Calculated properties

formula & symmetry & system & theory & result \\
\hline
In6IrO12 & R-3 & (21-34) surface, ending in O over In6IrO10, from the bulk band edges & r2SCAN & ionization potential 6.31 eV \\
Ba$_{3}$InP$_{3}$ & No. 62 & (001)-oriented surface, terminated by half a layer of Ba, with Ba, P, P, P, Ba, In, In, Ba, P, P, P, Ba, 2 Ba and Ba beneath, from the bulk band edges & HSE06 & ionization potential 2.51 eV \\
β-Ga2O3 & C2/m & C on O's site next to S on O's site & HSE06 & magnetic moment (q = +2) 0 μ_B; magnetic moment (q = 0) 0 μ_B \\
SbB$_{2}$O$_{4}$F & No. 145 & (11$\bar{2}$0)-oriented surface, F-terminated, with half a layer of O, B, BO, Sb, OF, SbB (out of SbB$_{2}$), O, O, O (out of OF) and 2 O beneath, from the bulk band edges & HSE06 & ionization potential 8.15 eV \\